Simulation summary

Within ωB97M-V//ωB97X-D3(BJ), the gas-phase dissociative electron attachment e⁻ + MoCp(CO) → Mo(CO) + Cp⁻ (remark: not checked against measurements; a ground state's spin is unsure) is found to have a thermochemical threshold energy at 0 K of 2.35 eV.